DFT-PBEsol gives ScGaAlN3 (P3m1) a second-order elastic constant C33 of 350.6 GPa and a second-order elastic constant C44 of 27.66 GPa.
AM05 predicts that rhombohedral scandium gallium nitride ScGaN2 (#166) has a second-order elastic constant C33 of 420.6 GPa, a second-order elastic constant C44 of 89.93 GPa, a ν_H of 0.275, a longitudinal acoustic velocity (polycrystalline average) of 7.972 km/s, an aggregate shear-wave velocity V_S of 4.442 km/s and a Debye temperature Θ_D from the average sound velocity of 675.3 K.